Q: What does r2SCAN+rVV10 give for monoclinic germanium phosphide (at 300 K)?
A: The a-axis lattice thermal conductivity is 7.5 W m⁻¹ K⁻¹, the lattice thermal conductivity along [010] is 48 W m⁻¹ K⁻¹ and the phonon thermal conductivity parallel to c is 11 W m⁻¹ K⁻¹.

Task: estimate the r²SCAN result for ordered Cd<sub>0.5</sub>Zn<sub>0.5</sub>Se<sub>0.5</sub>S<sub>0.5</sub> [P3m1, #156].
Answer: first-neighbor distance r(Zn–S) 2.33 angstrom, first-neighbor distance r(Zn–Se) 2.48 angstrom and first-neighbor distance r(Cd–S) 2.53 angstrom

Q: What does r²SCAN give for In(SeO<sub>3</sub>)(OH) [P-1, #2] (remark: without LO-TO splitting)?
A: The top zone-centre optical mode is 3673 cm⁻¹.

Task: estimate the r²SCAN result for HoNiSi<sub>2</sub> [Cmcm, #63].
Answer: electron-phonon interaction constant λ<sub>el</sub>-ph 0.39, proportion of the total e-ph coupling strength λ carried by the three lowest-lying branches 20 %, superconducting T<sub>c</sub> without 4f moments 0.30 K, anisotropic-gap critical temperature with the 4f electrons treated as non-magnetic 0.36 K, T<sub>c</sub> (McMillan, no 4f moments) 0.35 K and T<sub>c</sub> (Allen-Dynes, no 4f moments) 0.36 K

Q: What does r2SCAN+U give for NiTiF<sub>6</sub> [R-3, #148] (at 300 K)?
A: The phonon thermal conductivity is 6.3 W m⁻¹ K⁻¹, the isotope-pure lattice thermal conductivity (LTC) is 6.3 W m⁻¹ K⁻¹, the lattice thermal conductivity including grain-boundary scattering (100 nm grains) is 5.0 W m⁻¹ K⁻¹, the thermal diffusivity α (lattice only) is 2.3 mm²/s, the ρc_v is 2.68 MJ/(m³ K) and the heat-capacity-weighted anharmonic linewidth-to-frequency ratio in percent is 2.5.

Task: estimate the r²SCAN result for half-Heusler ZrPdSn (at 600 K).
Answer: 100 × F<sub>cubic</sub>/F<sub>harmonic</sub> at classical thermal displacements 19, % of heat-carrying phonon scattering from 4ph processes 10 and percentage contribution of tunneling to thermal conductivity 1

Q: What does r2SCAN with spin–orbit coupling give for n-type carriers in ordered RuSe<sub>0.5</sub>S<sub>1.5</sub> [P2<sub>1</sub>, #4] (remark: The undoped crystal's own electrons and holes change the coefficient by 10 μV/K or more up to 10¹⁹ per cm³ at 900 K, and the second set's often at heavier doping and lower temperature too. Those values hang on the gap, and on giving electrons and holes the same relaxation time. r2SCAN usually makes a gap too narrow. HSE06 gives these bands a gap of 1.45 eV)?
A: The thermoelectric power (TEP) at 900 K with doping of 1e+18 per cubic centimetre is -308 μV/K, the thermoelectric power (TEP) at 900 K with doping of 1e+19 per cubic centimetre is -294 μV/K and the thermoelectric power (TEP) at 900 K with doping of 1e+20 per cubic centimetre is -137 μV/K.

Task: estimate the HSE06 with spin–orbit coupling result for hole carriers in bismuth sulphate [R-3, #148] (remark: The holes are so heavy that they may hop rather than move in bands, which the calculation assumes).
Answer: thermoelectric power (TEP) at 900 K with doping of 1e+18 per cubic centimetre 838 μV/K, thermoelectric power (TEP) at 900 K with doping of 1e+19 per cubic centimetre 640 μV/K, thermoelectric power (TEP) at 900 K with doping of 1e+20 per cubic centimetre 441 μV/K and thermoelectric power (TEP) at 900 K with doping of 1e+21 per cubic centimetre 241 μV/K